Crystal	Space group	Case	Functional	Remark	Result
La:ZrO2 in the antipolar Pbca phase, 6.25 cation% La, with compensating V_O on 1.56% of O sites	-	Zr30La2O63 SQS supercell, one configuration, matched to the polar phase's (111) plane at +2% biaxial strain, own lowest-energy orientation	DFT-r2SCAN	not checked against measurements	smallest pseudocubic lattice constant 5.147 Å; intermediate axis length of the pseudocubic unit cell 5.163 Å; longest edge of the pseudocubic cell 5.335 Å
bare Si(111), with adatoms and rest atoms (2×2)	-	Cl atom (in ClH2Si; bonded to Si) of reacted SiH2Cl2 (split into ClH2Si (on Si) and Cl (on Si)), areal coverage of 0.65 per square nanometer	HSE06 ΔSCF on r2SCAN+rVV10 geometries	its lab check passed, but had no case like this; the real surface's full reconstruction is left out; other products may be lower	Cl 2p3/2 core ionization energy (relative to the vacuum level of the surface with no adsorbate, calibrated using one experimental peak) 204.39 eV
(2×1)-reconstructed Ge(100) surface with one Ge–OH and one Ge–H per dimer, all Ge–OH on the same side of the row	-	Hf atom (in Cl3Hf; bonded to 3 Cl, and to 2 O of the surface) of reacted HfCl4 (split into Cl3HHfO (with OH from the slab, on O) and Cl (on Ge)), areal coverage of 0.78 per square nanometer	r2SCAN ΔSCF on r2SCAN+rVV10 geometries	not checked against measurements; other products may be lower; less sure, as electrons probably drifted into a level that the hole pulls down; less sure for a transition metal in a compound	ΔE_B(Hf 4f7/2) relative to Hf bound to 4 Cl in HfCl4(g) -2.52 eV; final-state component ΔE_final of the Hf 4f7/2 shift from Hf bonded to 4 Cl in HfCl4 gas -1.30 eV
rutile GeO2	-	Rh_{Ge} defect, charge 0, spin 1/2, about D2h symmetry, nucleus: Ge with 6 O at 1.88 to 1.91 Å, 3.44 Å from the atom with the most spin, mean of 4 alike	DFT-HSE06	the isotropic part lacks core polarization	⁷³Ge A-tensor principal component with the smallest absolute value 0.45 MHz; intermediate-magnitude principal value of the ⁷³Ge hyperfine tensor 0.56 MHz; principal ⁷³Ge HFCC of greatest magnitude 0.60 MHz
vitreous ZrSiO4	-	one H2O molecule, energetically preferred site in one glass model, centered 2.42 Å from the nearest atom of the unperturbed network, closest approach H–O at 1.60 Å	r2SCAN+rVV10	not checked against measurements; a learned potential made the glass; bonds of the glass change; for the intact gas, which may also react with the glass	E_sol (vs. free gas, < 0 if bound) -1.29 eV; ZPE correction to the solution energy 0.13 eV
α-Al2O3	R-3c	Y on Al's site next to Zn on Al's site, charge 0, spin 1/2, about C1 symmetry, nucleus: Zn with 5 O at 1.90 to 2.24 Å, part of the defect, 2.42 Å from the atom with the most spin	DD-PBE0 on HSE06 geometries	-	⁶⁷Zn quadrupolar coupling constant C_Q 23.7 MHz; N↑ − N↓ in the atom's Voronoi cell 0.009 electrons
pristine (111) facet of Ni	-	ordered monolayer of the phosphonic acid C11H25O3P (R-PO(OH)2 → RPO3H* + ½ H2, R = undecyl), packing density 4.81 molecules/nm², 1 per supercell	rev-vdW-DF2	this kind of calculation missed its lab check	ML thickness (top atom of uncoated substrate to top atom of film, leaving out H) 16.2 Å
the reaction Ru(chd)(CO)2* → Ru(chd)(CO)* + CO* on Ru(0001)	-	chd: 1,3-cyclohexadiene	harmonic transition-state theory on rev-vdW-DF2	this method missed its lab check on barriers; an adsorbate's ring lies on the surface, and has nearly left its metal	log10 of the backward rate constant in site⁻¹ s⁻¹ at 300 °C and unit coverages 8.2